Calculated properties

With transition-state theory on rev-vdW-DF2//r²SCAN+rVV10, we obtain for the reaction [C4H9S]* + MoO2Cl2 → Cl* + [C4H9S]MoO2Cl at a full inhibitor layer of butanethiol (bound by BuSH → C4H9S* + ½ H2; 5.6 per nm²) on bare Cu(110) slab (1.08 nm² cell, gas at 10 Pa) (remark: not checked against measurements; a lower path may exist; from a constrained structure, not a true saddle; the top may be a constrained point on the way into the layer; with estimated vibrations) a log10 of the net turnover frequency in s⁻¹ at 250 °C, neglecting competing reactions of -23.0, a log10 of the net turnover frequency in s⁻¹ at 400 °C, neglecting competing reactions of -17.8 and a log10 of the net turnover frequency in s⁻¹ at 550 °C, neglecting competing reactions of -14.5.
With transition-state theory on optB88-vdW//r²SCAN+rVV10, we obtain for the reaction [C2H3O2]* + MoO2Cl2 → Cl* + [C2H3O2]MoO2Cl* at a full inhibitor layer of acetic acid (bound by AcOH + OH* → C2H3O2* + H2O; 4.1 per nm²), less one molecule per cell, on a-MoO$_3$ with 4.1 OH/nm² (Mo native oxide model) (1.46 nm² cell, gas at 10 Pa) (remark: not checked against measurements; a structure isn't fully relaxed; from a constrained structure, not a true saddle; one patch of a glass that a learned potential made; the product can fall back, so it assumes a further step that takes 1 s; the reference layer relaxed to a lower form; with estimated vibrations) a log10 of the net turnover frequency in s⁻¹ at 250 °C, neglecting competing reactions of -6.4, a log10 of the net turnover frequency in s⁻¹ at 400 °C, neglecting competing reactions of -8.2 and a log10 of the net turnover frequency in s⁻¹ at 550 °C, neglecting competing reactions of -9.3.
Calculations on the reaction N-H* + Hf(NMe2)4 → N-Hf(NMe2)3* + HNMe2 (Hf(NMe2)4 = tetrakis(dimethylamido)hafnium) at a full inhibitor layer of (3-aminopropyl)triethoxysilane (bound by APTES → SiC9H22NO3* + H*; 1.7 per nm²), less one molecule per cell, on amorphous Si$_3$N$_4$ surface with 4.3 NH$_2$ nm⁻² and 4.3 NH nm⁻² (1.16 nm² cell, gas at 10 Pa) with transition-state theory on ωB97M-V//r²SCAN+rVV10 (remark: not checked against measurements; its edge-sharing tetrahedra may be unusually reactive; one patch of a glass that a learned potential made; the slab has a lower form; with estimated vibrations) yield a log10 of the net turnover frequency in s⁻¹ at 150 °C, neglecting competing reactions of 1.9, a log10 of the net turnover frequency in s⁻¹ at 250 °C, neglecting competing reactions of 0.0 and a log10 of the net turnover frequency in s⁻¹ at 350 °C, neglecting competing reactions of -1.3.
Calculations on the reaction CCTBA → Co2(CO)6* + C6H10* (CCTBA = dicobalt hexacarbonyl tert-butylacetylene) at a full inhibitor layer of aniline (bound by aniline → C6H6N* + ½ H2; 4.5 per nm²) on clean TiN(100) (1.78 nm² cell, gas at 10 Pa) with transition-state theory on r²SCAN+rVV10 (remark: not checked against measurements; a surface atom is drawn up, over an unknown barrier; from a constrained structure, not a true saddle; its electronic state is in doubt; the final products' energy is unknown; the inhibitors move aside, over an unknown barrier; with estimated vibrations) yield a log10 of the net turnover frequency in s⁻¹ at 150 °C, neglecting competing reactions of -62.3, a log10 of the net turnover frequency in s⁻¹ at 250 °C, neglecting competing reactions of -50.8 and a log10 of the net turnover frequency in s⁻¹ at 350 °C, neglecting competing reactions of -43.0.
Calculations on the reaction Mo(PhEt)(PhEt·H)* + H2 → Mo(PhEt·H)(H2)* + PhEt (with the co-reactant's H-H bond parted) on methylated amorphous SiO2 (a model of SiOCH), with 2.8 Si-CH3 and 1.4 OH per nm², carrying the product of O-H* + Mo(PhEt)2 → O-Mo(PhEt)(PhEt·H)* (1.45 nm² cell, gas at 10 Pa) with transition-state theory on rev-vdW-DF2//r²SCAN+rVV10 (remark: not checked against measurements; a lower path may exist; an approximate top, which may be no true saddle; its electronic state is in doubt; one patch of a glass that a learned potential made; the precursor's own reaction is doubtful; the slab may have a lower form; with estimated vibrations) yield a log10 of the net turnover frequency in s⁻¹ at 150 °C, neglecting competing reactions of -13.3, a log10 of the net turnover frequency in s⁻¹ at 250 °C, neglecting competing reactions of -10.2, a log10 of the net turnover frequency in s⁻¹ at 350 °C, neglecting competing reactions of -8.1 and a log10 of the net turnover frequency in s⁻¹ at 450 °C, neglecting competing reactions of -6.6.
With transition-state theory on r²SCAN+rVV10, we obtain for the reaction HfCl4 → HfCl3* + Cl* at a full inhibitor layer of aniline (bound by aniline → C6H6N* + ½ H2; 3.5 per nm²), less one molecule per cell, on W(110), with half a layer of O in threefold hollows (2×1) (1.70 nm² cell, gas at 10 Pa) (remark: not checked against measurements; the product can fall back, so it assumes a further step that takes 1 s; with estimated vibrations) a log10 of the net turnover frequency in s⁻¹ at 150 °C, neglecting competing reactions of 2.8, a log10 of the net turnover frequency in s⁻¹ at 250 °C, neglecting competing reactions of -0.3 and a log10 of the net turnover frequency in s⁻¹ at 350 °C, neglecting competing reactions of -2.4.
With transition-state theory on rev-vdW-DF2//r²SCAN+rVV10, we obtain for the reaction Rh(acac)3 → Rh(acac)2* + acac* (Rh(acac)3 = tris(acetylacetonato)rhodium) at a full inhibitor layer of aniline (bound by aniline → C6H6N* + ½ H2; 1.9 per nm²) on bare Ru(0001) slab (1.57 nm² cell, gas at 10 Pa) (remark: not checked against measurements; with estimated vibrations) a log10 of the net turnover frequency in s⁻¹ at 150 °C, neglecting competing reactions of -22.2, a log10 of the net turnover frequency in s⁻¹ at 250 °C, neglecting competing reactions of -19.1 and a log10 of the net turnover frequency in s⁻¹ at 350 °C, neglecting competing reactions of -17.7.
With transition-state theory on ωB97M-V//r²SCAN+rVV10, we obtain for the reaction O-H* + Hf(OiPr)4 → O-Hf(OiPr)3* + iPrOH (Hf(OiPr)4 = tetraisopropoxohafnium) at a full inhibitor layer of aniline (bound by aniline + OH* → C6H6N* + H2O; 4.2 per nm²), less one molecule per cell, on amorphous HfO$_2$ with 6.7×10¹⁴ OH/cm² (1.19 nm² cell, gas at 10 Pa) (remark: not checked against measurements; a surface atom is drawn up, over an unknown barrier; crowded by its periodic images; from a constrained structure, not a true saddle; one patch of a glass that a learned potential made; the true top may be higher; with estimated vibrations) a log10 of the net turnover frequency in s⁻¹ at 150 °C, neglecting competing reactions of -5.2, a log10 of the net turnover frequency in s⁻¹ at 250 °C, neglecting competing reactions of -5.4 and a log10 of the net turnover frequency in s⁻¹ at 350 °C, neglecting competing reactions of -5.6.
With transition-state theory on r²SCAN+rVV10, we obtain for the reaction C2H3O2* + H2 → AcOH + H* at a full inhibitor layer of acetic acid (bound by AcOH → C2H3O2* + ½ H2; 5.2 per nm²) on uncovered cubic TaN(100) in a distorted form (1.54 nm² cell, gas at 10 Pa) (remark: this method missed its lab check on layers' densities and losses; a structure isn't fully relaxed; the ideal slab's distortion is peculiar to this cell; the top comes before the co-reactant splits) a log10 of the net turnover frequency in s⁻¹ at 150 °C, neglecting competing reactions of -26.0, a log10 of the net turnover frequency in s⁻¹ at 250 °C, neglecting competing reactions of -19.5, a log10 of the net turnover frequency in s⁻¹ at 350 °C, neglecting competing reactions of -15.1 and a log10 of the net turnover frequency in s⁻¹ at 450 °C, neglecting competing reactions of -12.0.
Calculations on the reaction [C4H9S]* + Hf(NMe2)4 → NMe2* + [C4H9S]Hf(NMe2)3 (Hf(NMe2)4 = tetrakis(dimethylamido)hafnium) at a full inhibitor layer of butanethiol (bound by BuSH → C4H9S* + H*; 3.6 per nm²), less one molecule per cell, on bare Si-Co-Si-terminated CoSi$_2$(111) surface (1.10 nm² cell, gas at 10 Pa) with transition-state theory on optB88-vdW//r²SCAN+rVV10 (remark: not checked against measurements; with estimated vibrations) yield a log10 of the net turnover frequency in s⁻¹ at 150 °C, neglecting competing reactions of -13.8, a log10 of the net turnover frequency in s⁻¹ at 250 °C, neglecting competing reactions of -12.3 and a log10 of the net turnover frequency in s⁻¹ at 350 °C, neglecting competing reactions of -11.6.
Calculations on the reaction O-H* + HfCp(NMe2)3 → O-Hf(NMe2)3* + CpH (HfCp(NMe2)3 = (cyclopentadienyl)tris(dimethylamido)hafnium) on amorphous InGaZnO$_4$ with 6.9×10¹⁴ OH/cm² (1.16 nm² cell, gas at 10 Pa) with transition-state theory on HSE06-D3(BJ)//r²SCAN+rVV10 (remark: r2SCAN+rVV10 missed its lab check on sticking probabilities; a higher saddle may lie on the way; crowded by its periodic images; one patch of a glass that a learned potential made; the slab has a lower form) yield a log10 of the net turnover frequency in s⁻¹ at 150 °C, neglecting competing reactions of 3.3, a log10 of the net turnover frequency in s⁻¹ at 250 °C, neglecting competing reactions of 4.1, a log10 of the net turnover frequency in s⁻¹ at 350 °C, neglecting competing reactions of 4.0 and a log10 of the net turnover frequency in s⁻¹ at 450 °C, neglecting competing reactions of 4.0.
Calculations on the reaction Mo(CO)5* + H2 → Mo(CO)4(H2)* + CO on wurtzite CoO(0001) with 5.7 bridging OH per nm² (a model of cobalt's native oxide), carrying the product of Mo(CO)6 → Mo(CO)5* + CO (1.40 nm² cell, gas at 10 Pa) with transition-state theory on rev-vdW-DF2//r²SCAN+rVV10 (remark: not checked against measurements; a lower path may exist; the ligand could probably leave far faster unaided; this method nearly closes the oxide's gap) yield a log10 of the net turnover frequency in s⁻¹ at 150 °C, neglecting competing reactions of -6.9, a log10 of the net turnover frequency in s⁻¹ at 250 °C, neglecting competing reactions of -4.4, a log10 of the net turnover frequency in s⁻¹ at 350 °C, neglecting competing reactions of -2.7 and a log10 of the net turnover frequency in s⁻¹ at 450 °C, neglecting competing reactions of -1.4.
With transition-state theory on optB88-vdW//r²SCAN+rVV10, we obtain for the reaction [C5H7O2]* + MoO2Cl2 → Cl* + [C5H7O2]MoO2Cl* at a full inhibitor layer of acetylacetone (enol) (bound by Hacac + OH* → C5H7O2* + H2O; 3.6 per nm²), less one molecule per cell, on amorphous Al$_2$O$_3$ with 7.2×10¹⁴ OH/cm² (1.11 nm² cell, gas at 10 Pa) (remark: not checked against measurements; a surface atom is drawn up, over an unknown barrier; from a constrained structure, not a true saddle; one patch of a glass that a learned potential made; the product can fall back, so it assumes a further step that takes 1 s; the slab has a lower form; the top may be a constrained point on the way into the layer; with estimated vibrations) a log10 of the net turnover frequency in s⁻¹ at 550 °C, neglecting competing reactions of -12.7.
Calculations on the reaction MoCl5 → MoCl4* + Cl* at a full inhibitor layer of phenylphosphonic acid (bound by PhPO3H2 → PC6H6O3* + ½ H2; 2.0 per nm²) on bare Mo(110) slab (1.54 nm² cell, gas at 10 Pa) with transition-state theory on rev-vdW-DF2//r²SCAN+rVV10 (remark: not checked against measurements; each molecule is taken to wait as the bound ion; from a constrained structure, not a true saddle; other bonds change too; the adsorbed precursor is ionized, so this holds only at about one per cell; the inhibitors move aside, over an unknown barrier; with estimated vibrations) yield a log10 of the net turnover frequency in s⁻¹ at 250 °C, neglecting competing reactions of -1.5, a log10 of the net turnover frequency in s⁻¹ at 400 °C, neglecting competing reactions of 1.5 and a log10 of the net turnover frequency in s⁻¹ at 550 °C, neglecting competing reactions of 3.1.